Relaxed structures from a DFT study of one C atom on free-standing pristine monolayer 1H-WS2

They can include metastable forms, forms that only their symmetry keeps from distorting, and reference structures, such as a clean host or a free molecule. Many lattices were held, and may come from another functional. Learned potentials proposed many of the starting structures, and made any amorphous part.

A sheet (1 C, 54 S and 27 W atoms, net moment 2 μB), relaxed in r2SCAN+rVV10:
82
Lattice="14.2861 8.2481 0 -14.2861 8.2481 0 0 0 17" pbc="T T F"
S -1.588 1.09 6.782
S 10.96 6.328 6.783
S 0.149 14.577 6.782
S 1.608 0.929 6.957
S -6.356 3.676 6.992
S -3.19 3.683 6.972
S 0.013 3.682 6.971
S 3.18 3.676 6.991
S 6.35 3.666 6.997
S -11.091 6.419 6.972
S -7.935 6.419 7.003
S -4.767 6.416 7.002
S -1.589 6.414 6.996
S 1.59 6.416 7.002
S 4.76 6.418 7.003
S 7.914 6.419 6.973
S -9.513 9.165 6.991
S -6.349 9.161 7.003
S -3.182 9.154 6.992
S 0.005 9.155 6.991
S 3.172 9.161 7.002
S 6.337 9.165 6.992
S 9.501 9.177 6.957
S -4.771 11.893 6.973
S -1.589 11.889 6.957
S 1.594 11.894 6.972
S 4.76 11.914 6.996
W 12.698 7.332 7.923
W -0.01 1.817 8.492
W 3.18 1.836 8.539
W -1.588 4.568 8.539
W 7.949 4.59 8.54
W 9.542 7.332 8.493
W -1.589 10.074 8.539
W 7.93 10.085 8.539
W 11.119 10.065 8.492
W -3.166 12.846 8.493
W -0.011 12.846 8.492
W 3.161 12.838 8.54
W 1.568 15.58 8.493
W -7.942 4.585 8.558
W -4.763 4.577 8.555
W 1.586 4.577 8.555
W 4.765 4.584 8.559
W -9.529 7.335 8.555
W -6.35 7.332 8.566
W -3.176 7.327 8.558
W -0.001 7.327 8.558
W 3.174 7.332 8.566
W 6.353 7.334 8.556
W -7.934 10.083 8.559
W -4.759 10.084 8.556
W 1.582 10.084 8.556
W 4.757 10.084 8.559
C 12.697 7.331 9.984
S 1.575 0.91 10.065
S -3.165 3.625 10.091
S -0.011 3.625 10.09
S 3.175 3.659 10.113
S 6.365 3.675 10.112
S -7.946 6.416 10.121
S -4.759 6.408 10.121
S -1.588 6.397 10.111
S 1.583 6.407 10.12
S 4.769 6.415 10.121
S 7.977 6.427 10.092
S -9.531 9.169 10.113
S -6.346 9.171 10.121
S -3.17 9.167 10.113
S -0.008 9.167 10.113
S 3.169 9.172 10.121
S 6.354 9.169 10.114
S 9.534 9.159 10.065
S -4.732 11.944 10.092
S -1.588 11.926 10.065
S 1.556 11.944 10.091
S 4.745 11.924 10.112
S 7.935 11.907 10.113
S 3.133 14.676 10.091
S 11.15 6.438 10.218
S 12.698 9.119 10.216
S -0.041 14.686 10.217

A sheet (1 C, 54 S and 27 W atoms, net moment 2 μB), relaxed in r2SCAN+rVV10:
82
Lattice="14.2861 8.2481 0 -14.2861 8.2481 0 0 0 17" pbc="T T F"
S -1.57 0.905 6.121
S -6.332 3.655 6.098
S -3.159 3.662 6.091
S 0.02 3.662 6.092
S 3.194 3.655 6.099
S -11.094 6.404 6.101
S -7.919 6.404 6.097
S -4.745 6.406 6.097
S -1.569 6.403 6.099
S 1.607 6.406 6.097
S 4.781 6.404 6.097
S 7.956 6.404 6.1
S -12.673 9.151 6.092
S -9.504 9.153 6.098
S -6.331 9.153 6.098
S -3.156 9.153 6.097
S 0.018 9.153 6.098
S 3.193 9.153 6.098
S 6.365 9.153 6.097
S 9.535 9.151 6.092
S -7.918 11.903 6.098
S -4.744 11.901 6.098
S -1.569 11.902 6.099
S 1.607 11.901 6.098
S 4.78 11.903 6.098
S -3.162 14.647 6.092
S 0.024 14.647 6.093
W -3.181 1.836 7.652
W 0.042 1.836 7.652
W -7.919 4.572 7.658
W -4.743 4.574 7.657
W -1.569 4.567 7.658
W 1.605 4.574 7.658
W 4.781 4.572 7.658
W -12.683 7.322 7.659
W -9.505 7.321 7.659
W -6.332 7.32 7.657
W -3.157 7.321 7.658
W 0.019 7.321 7.658
W 3.194 7.32 7.658
W 6.367 7.321 7.658
W 9.545 7.322 7.659
W -11.091 10.068 7.658
W -7.918 10.071 7.658
W -4.743 10.069 7.658
W -1.569 10.069 7.658
W 1.605 10.069 7.658
W 4.78 10.071 7.658
W 7.953 10.068 7.657
W -6.331 12.818 7.658
W -3.159 12.818 7.658
W 0.021 12.818 7.659
W 3.193 12.818 7.659
W -1.569 15.541 7.653
S -1.569 0.906 9.2
S -6.332 3.655 9.217
S -3.16 3.66 9.222
S 0.021 3.659 9.222
S 3.194 3.655 9.218
S -11.094 6.405 9.218
S -7.918 6.404 9.219
S -4.745 6.406 9.218
S -1.569 6.402 9.217
S 1.607 6.405 9.218
S 4.781 6.404 9.219
S 7.956 6.405 9.217
S -12.675 9.154 9.223
S -9.503 9.154 9.219
S -6.331 9.153 9.218
S -3.156 9.152 9.219
S 0.018 9.152 9.219
S 3.193 9.153 9.218
S 6.366 9.153 9.218
S 9.537 9.154 9.222
S -7.918 11.903 9.219
S -4.745 11.901 9.219
S -1.569 11.901 9.219
S 1.607 11.9 9.219
S 4.781 11.903 9.219
S -3.159 14.648 9.223
S 0.021 14.647 9.223
C 12.714 9.154 10.909

A sheet (1 C, 54 S and 27 W atoms), relaxed in r2SCAN+rVV10:
82
Lattice="14.2861 8.2481 0 -14.2861 8.2481 0 0 0 17" pbc="T T F"
S -1.589 0.943 6.408
S 1.587 0.943 6.408
S -3.179 3.681 6.437
S -0.001 3.69 6.428
S 3.177 3.681 6.437
S -1.588 6.433 6.448
S 1.586 6.433 6.448
S -9.523 9.167 6.444
S 9.521 9.167 6.444
S -3.186 14.646 6.445
S -0.001 14.627 6.424
S 3.184 14.646 6.445
S -6.352 3.674 6.451
S 6.35 3.674 6.451
S -7.94 6.421 6.454
S -4.766 6.426 6.451
S 4.764 6.426 6.451
S 7.937 6.421 6.454
S -6.351 9.172 6.456
S -3.179 9.178 6.465
S -0.001 9.19 6.473
S 3.177 9.178 6.465
S 6.349 9.172 6.456
S -4.76 11.921 6.467
S -1.555 11.947 6.541
S 1.553 11.947 6.541
S 4.758 11.921 6.468
W -3.171 1.843 7.99
W -0.001 1.85 7.976
W 3.169 1.843 7.99
W -7.933 4.59 8.017
W -4.761 4.589 8.006
W -1.588 4.592 7.997
W 1.586 4.592 7.998
W 4.759 4.59 8.007
W 7.931 4.59 8.017
W -9.534 7.337 8.009
W -6.355 7.338 8.014
W -3.179 7.336 8.014
W -0.001 7.34 8.016
W 3.177 7.336 8.014
W 6.353 7.338 8.014
W 9.532 7.338 8.009
W -12.713 7.352 7.961
W 12.711 7.352 7.961
W -7.944 10.088 8.01
W -4.772 10.086 8.025
W -1.603 10.076 8.038
W 1.601 10.076 8.038
W 4.77 10.087 8.025
W 7.942 10.088 8.009
W -3.19 12.843 8.045
W 3.188 12.843 8.045
W -0.001 12.893 8.164
C -0.001 14.886 9.159
S -1.574 0.917 9.54
S 1.572 0.917 9.541
S -6.341 3.672 9.571
S -3.168 3.668 9.559
S -0.001 3.667 9.552
S 3.166 3.668 9.56
S 6.339 3.672 9.571
S -11.15 6.447 9.57
S -7.946 6.426 9.574
S -4.766 6.416 9.572
S -1.589 6.414 9.569
S 1.587 6.414 9.569
S 4.764 6.416 9.572
S 7.944 6.426 9.574
S 11.148 6.448 9.57
S -9.54 9.175 9.562
S -6.364 9.168 9.577
S -3.196 9.153 9.587
S -0.001 9.159 9.593
S 3.194 9.153 9.588
S 6.362 9.169 9.577
S 9.538 9.175 9.562
S -4.786 11.922 9.591
S -1.661 11.869 9.614
S 1.659 11.869 9.614
S 4.784 11.921 9.591
S -0.001 14.053 10.592

A sheet (1 C, 54 S and 27 W atoms, net moment 2 μB), relaxed in r2SCAN+rVV10:
82
Lattice="14.2861 8.2481 0 -14.2861 8.2481 0 0 0 17" pbc="T T F"
S 0.005 14.669 6.272
S -6.353 3.666 7.547
S -3.173 3.657 7.548
S 3.171 3.657 7.55
S 6.35 3.666 7.547
S -7.946 6.418 7.549
S -4.763 6.415 7.545
S -1.588 6.413 7.547
S 1.585 6.413 7.547
S 4.761 6.415 7.545
S 7.944 6.417 7.548
S -6.35 9.166 7.547
S -3.17 9.171 7.548
S -0.001 9.17 7.548
S 3.168 9.171 7.548
S 6.347 9.167 7.546
S 9.527 9.162 7.548
S -4.755 11.919 7.549
S 4.752 11.919 7.549
S -0.001 3.655 7.55
S -12.711 9.142 7.561
S 12.71 9.141 7.559
S -9.53 9.162 7.55
S -1.574 11.936 7.559
S 1.572 11.937 7.559
S -3.15 14.665 7.559
S 3.148 14.666 7.56
C -0.003 14.661 7.907
W -0.001 1.826 9.117
W -7.941 4.584 9.107
W -4.763 4.581 9.105
W -1.588 4.578 9.107
W 1.585 4.579 9.108
W 4.76 4.581 9.106
W 7.939 4.583 9.106
W -9.532 7.334 9.114
W -6.352 7.332 9.105
W -3.175 7.332 9.105
W -0.001 7.333 9.107
W 3.173 7.333 9.105
W 6.349 7.332 9.105
W 9.53 7.333 9.112
W -11.115 10.074 9.114
W -7.939 10.081 9.108
W -4.761 10.084 9.107
W -1.583 10.087 9.112
W 1.58 10.087 9.112
W 4.758 10.084 9.107
W 7.937 10.081 9.106
W 11.112 10.073 9.112
W -3.17 12.834 9.116
W 3.167 12.834 9.116
W -0.002 12.858 9.134
W -1.565 15.566 9.134
W 1.562 15.566 9.136
S 1.586 0.914 10.682
S -6.351 3.667 10.665
S -3.177 3.664 10.667
S -0.001 3.665 10.671
S 3.175 3.664 10.668
S 6.349 3.667 10.666
S -11.114 6.416 10.682
S -7.938 6.416 10.667
S -4.763 6.415 10.664
S -1.589 6.415 10.665
S 1.587 6.415 10.666
S 4.761 6.416 10.664
S 7.937 6.416 10.666
S 11.111 6.416 10.68
S -9.524 9.165 10.672
S -6.349 9.164 10.666
S -3.174 9.165 10.666
S -0.001 9.164 10.67
S 3.172 9.165 10.666
S 6.347 9.165 10.665
S 9.522 9.165 10.67
S 12.698 9.162 10.681
S -4.764 11.914 10.67
S -1.588 11.914 10.681
S 1.585 11.914 10.681
S 4.761 11.914 10.67
S -0.002 14.663 10.728

A sheet (1 C, 54 S and 27 W atoms), relaxed in r2SCAN+rVV10:
82
Lattice="14.2861 8.2481 0 -14.2861 8.2481 0 0 0 17" pbc="T T F"
S -1.637 0.944 6.942
S 1.635 0.944 6.942
S -6.342 3.661 6.94
S -3.177 3.681 6.943
S 3.174 3.682 6.943
S 6.34 3.661 6.939
S -0.001 3.759 6.881
S -11.03 6.368 6.881
S -7.913 6.406 6.939
S -4.757 6.418 6.937
S -1.593 6.44 6.939
S 1.59 6.441 6.939
S 4.754 6.419 6.937
S 7.91 6.407 6.94
S 11.028 6.368 6.881
S -9.51 9.158 6.943
S -6.351 9.157 6.937
S -3.182 9.168 6.936
S -0.001 9.174 6.939
S 3.179 9.169 6.937
S 6.349 9.158 6.937
S 9.508 9.157 6.943
S -4.784 11.897 6.939
S -1.602 11.905 6.943
S 1.6 11.905 6.943
S 4.781 11.898 6.94
S -0.001 14.608 6.942
W -3.207 1.85 8.5
W 3.205 1.851 8.5
W -0.001 2.024 8.5
W -7.923 4.574 8.5
W -4.761 4.591 8.5
W -1.578 4.612 8.5
W 1.576 4.612 8.5
W 4.759 4.591 8.5
W 7.921 4.574 8.5
W -12.534 7.236 8.5
W 12.531 7.235 8.5
W -9.504 7.308 8.5
W -6.338 7.329 8.5
W -3.18 7.343 8.5
W -0.001 7.348 8.5
W 3.177 7.344 8.5
W 6.335 7.33 8.501
W 9.501 7.308 8.5
C 14.284 8.247 8.5
W -7.931 10.075 8.5
W -4.771 10.072 8.5
W -1.597 10.079 8.5
W 1.594 10.079 8.5
W 4.769 10.072 8.501
W 7.929 10.075 8.501
W -3.207 12.824 8.5
W -0.001 12.795 8.5
W 3.204 12.824 8.5
S -1.637 0.944 10.058
S 1.635 0.944 10.058
S -6.342 3.661 10.061
S -3.177 3.681 10.057
S 3.175 3.682 10.057
S 6.34 3.661 10.06
S -0.001 3.76 10.119
S -11.031 6.368 10.119
S -7.913 6.406 10.061
S -4.757 6.418 10.064
S -1.593 6.441 10.061
S 1.59 6.441 10.061
S 4.754 6.418 10.064
S 7.911 6.406 10.061
S 11.028 6.368 10.119
S -9.51 9.158 10.057
S -6.351 9.158 10.063
S -3.182 9.169 10.063
S -0.002 9.174 10.06
S 3.179 9.169 10.064
S 6.349 9.158 10.064
S 9.508 9.157 10.058
S -4.783 11.897 10.061
S -1.602 11.905 10.057
S 1.599 11.905 10.057
S 4.781 11.898 10.061
S -0.001 14.608 10.058
